r2SCAN+rVV10 with HSE06 band edges gives Pnma MoO3(100) on P42/ncm AuI(001) an E_v(MoO3) - E_v(AuI) of -2.53 eV and an E_c(MoO3) - E_c(AuI) of -1.43 eV.

r2SCAN+rVV10 with HSE06 band edges predicts that a spinel ZnRh2O4(100)/cubic perovskite RbCaF3(100) junction has an E_v(ZnRh2O4) - E_v(RbCaF3) of 2.25 eV and an E_c(ZnRh2O4) - E_c(RbCaF3) of -3.54 eV.

r2SCAN+rVV10 with HSE06 band edges gives an orthorhombic ScAlN2(100) [wurtzite (11-20)]/orthorhombic BiNbO4(010) junction an E_v(ScAlN2) - E_v(BiNbO4) of 1.97 eV and an E_c(ScAlN2) - E_c(BiNbO4) of 2.04 eV.

r2SCAN+rVV10 gives the rhombohedral Ti5Al2C3(0001)/cubic InSb(111)A interface (remark: this method failed a lab check: work of separation) a work of interfacial separation of 3.01 J/m².

r2SCAN+rVV10 predicts that Fm-3m Al(110) on I-42d CuAlTe2(110) (remark: this method failed a lab check: work of separation) has a work of interfacial separation of 0.803 J/m².

r2SCAN+rVV10 with HSE06 band edges gives a hexagonal MoTe2(0001)/SnSe(100) [Pnma] junction an E_v(MoTe2) - E_v(SnSe) of -0.391 eV and an E_c(MoTe2) - E_c(SnSe) of -0.165 eV.

r2SCAN+rVV10 predicts that the cubic RuAl(100)/rhombohedral KPrTe2(10-14) interface (remark: this method failed a lab check: work of separation) has a work of interfacial separation of 1.98 J/m².

r2SCAN+rVV10 predicts that the bixbyite Dy2O3(110)/cubic Y2O3(110) interface has a work of interfacial separation of 3.09 J/m², a minimum interfacial distance of 2.24 Å and an interface dipole (ID) of -0.103 eV.

r2SCAN+rVV10 predicts that the tetragonal LuPO4(100)/rhombohedral NaLuS2(0001) interface has a work of interfacial separation of 0.321 J/m², a minimum interfacial distance of 2.34 Å and an interface dipole (ID) of 0.490 eV.

r2SCAN+rVV10 predicts that the tetragonal MgF2(100)/tetragonal LaOF(001) interface has a work of interfacial separation of 1.34 J/m², a minimum interfacial distance of 1.91 Å and an interface dipole (ID) of 0.951 eV.

HSE06+SOC predicts that Si0.90625Ge0.09375/Si0.71875Ge0.28125 on Si(001) has an E_c(Si0.71875Ge0.28125) - E_c(Si0.90625Ge0.09375) of 0.0643 eV, an E_v(Si0.90625Ge0.09375) - E_v(Si0.71875Ge0.28125) of -0.196 eV, a calculated E_g(Si0.90625Ge0.09375) of 1.05 eV and a calculated E_g(Si0.71875Ge0.28125) of 0.915 eV.

r2SCAN+rVV10 predicts that Fm-3m NiSi2(111) on Pnnm CaCl2(010) has a minimum interfacial distance of 2.17 Å and an interface dipole (ID) of -0.388 eV.